[DFT (r2SCAN)] periclase (MgO), boron on the magnesium site next to scandium on the magnesium site (BMg–ScMg), energetically preferred configuration in each charge state (remark: not checked against measurements): charge-state transition level (0/+) referenced to the VBM = 5.02 eV, pressure dependence of the (+1/0) level above E_V, d(E_T − E_V)/dP = 30 meV/GPa, ∂(E_CBM − ε(+1/0))/∂P = 31 meV/GPa